We ran r2SCAN+rVV10 on Bi1 Cl1 O2 Zn1 (P4mm, #99) and found that its magnetization M is 0.00 Bohr magnetons per atom.

We ran r2SCAN meta-GGA on Be3 Os1 (Pmmn, #59) and found that its magnetization M is 0.00 Bohr magnetons per atom.

We ran r2SCAN meta-GGA on VMo2C2 (Cmcm) and found that its magnetization M is 0.00 Bohr magnetons per atom.

When Mn1 P1 V1 (P-62m, #189) is calculated with r2SCAN meta-GGA, the magnetization M is 0.24 Bohr magnetons per atom.

We ran r2SCAN meta-GGA on NbMoO4 (P21) (remark: the magnetic order is undecided) and found that its magnetization M is 0.00 Bohr magnetons per atom.

When Ba1 In4 Te3 (I4/mcm, #140) is calculated with r2SCAN+rVV10, the magnetization M is 0.00 Bohr magnetons per atom.

When As2 Cs1 Fe2 (I4/mmm, #139) is calculated with r2SCAN meta-GGA, the magnetization M is 0.00 Bohr magnetons per atom.

We ran r2SCAN meta-GGA on La2 Si2 Te1 (R-3m, #166) and found that its magnetization M is 0.00 Bohr magnetons per atom.

When Co2 Mn1 O6 W1 (R3, #146) is calculated with r2SCAN+U (remark: the magnetic order is undecided), the magnetization M is 0.00 Bohr magnetons per atom.

We ran r2SCAN+U+rVV10 on Cl6 Cr1 Cs2 Mn1 (I4/mmm, #139) and found that its magnetization M is 0.00 Bohr magnetons per atom.

When Co1 F8 Si1 (C2/m, #12) is calculated with r2SCAN+U, the magnetization M is 0.00 Bohr magnetons per atom.

We ran r2SCAN+rVV10 on SnTe (tin monotelluride) (R3m, #160) and found that its magnetization M is 0.00 Bohr magnetons per atom.

When CaCO3 (calcium carbonate) (P2_12_12_1, #19) is calculated with HSE06 hybrid DFT, the magnetization M is 0.00 Bohr magnetons per atom.

When Cl5 Cs1 Fe2 O1 (P4/mmm, #123) is calculated with r2SCAN+U+rVV10, the magnetization M is 0.00 Bohr magnetons per atom.

We ran r2SCAN meta-GGA on Cu5BSe4 (I-42m) and found that its magnetization M is 0.00 Bohr magnetons per atom.

When Co1 Ta3 (Pnma, #62) is calculated with DFT (PBE), the magnetization M is 0.00 Bohr magnetons per atom.